We ran r2SCAN on Al4 Hf5 in P6₃/mcm (remark: the magnetic order is undecided) and found that its magnetic moment per atom is 0.00 μB/atom.

We ran optB86b-vdW on Cd(OH)F (cadmium hydroxyfluoride) in Pmn2₁ and found that its magnetic moment per atom is 0.00 μB/atom.

We ran PBEsol on AuTlPb in F-43m and found that its magnetic moment per atom is 0.00 μB/atom.

When Na2TlBS3 in Cm is calculated with r2SCAN+rVV10, the magnetic moment per atom is 0.00 μB/atom.